DFT results

r2SCAN+rVV10 predicts that Al- and Nb-codoped o-HfO₂ (Pca2₁), Al at 6.25% and Nb at 6.25% of the cation sublattice (uniform switching with polar-spacer interchange, (001) film, ε_biax = -2%, one quasirandom Hf₂₈Al₂Nb₂O₆₄ cell) has a volume per cation site (at the transition state) of 31.82 Å³ and a calculated band gap (at the transition state) of 3.6 eV.